Calculated properties

At the HSEsol level, rhombohedral Au₃Pt₂ [R3̄m] (+2% biaxial strain in the (0001) plane) (remark: doubtful) shows an energy relative to the unstrained cell of 13.06 meV/atom.

At the MACE-MPA-0 (machine-learned potential) level, tetragonal Bi₂TmO₄Br [P4/mmm] (+0.75% biaxial strain in the (001) plane) shows an energy relative to the unstrained cell of 1.348 meV/atom and a mean in-plane stress, positive in tension of 1.630 GPa.